Tetrakis(ethylmethylamido)hafnium adsorbed on a full inhibitor layer of trimethoxy(propyl)silane (bound by Si(nPr)(OMe)3 → SiC5H13O2* + CH2O* + ½ H2; 2.0 per nm²), less one molecule per cell, on clean (110) surface of tungsten (1.48 nm² periodic slab model) was studied in r²SCAN+rVV10 (remark: the reference layer relaxed to a lower form), where its nearest-neighbour distance from the molecule's H to surface W equals 2.24 angstrom, its height of the precursor's Hf relative to the undisturbed layer's topmost non-H atom equals 0.7 angstrom and its net Bader charge of the adsorbed molecule equals -0.03 e.